| formula | system | functional | remark | core-level C 1s binding-energy shift (relative to C bonded to 3 H and C in gaseous Hf(NEt2)4) [eV] | initial-state part of the C 1s shift (relative to C bonded to 3 H and C in gaseous Hf(NEt2)4) [eV] | final-state (screening) part of the C 1s shift (relative to C bonded to 3 H and C in gaseous Hf(NEt2)4) [eV] |
|---|---|---|---|---|---|---|
| amorphous SiO₂ bearing 4.1 OH groups per square nanometer | C atom (in C8H20HfN2; bonded to 3 H and C; one of 4 alike) of the adsorbed product of the step O-H* + O-Hf(NEt2)3* → (O)2Hf(NEt2)2* + HNEt2 (earlier: Hf(NEt2)4 binds at O-H and loses NEt2 as HNEt2), coverage 0.69 per nm² | r2SCAN ΔSCF on r2SCAN+rVV10 geometries | not checked against measurements; one small patch, and a learned potential made the glass; the surface is metastable, as it has a lower form; the product may have lower forms | -0.35 | 0.21 | -0.56 |